1. HfCuF6 [R-3]: PBEsol+DMFT calculated bandgap 6.24 eV
2. skutterudite LaRu4Sb12, ε_[001] = +1.5%, uniaxial: r²SCAN+rVV10 calculated bandgap 0.00 eV; vs expt.: unstrained LaRu4Sb12 (filled skutterudite, Im-3): band gap 0 eV (a metal, no gap)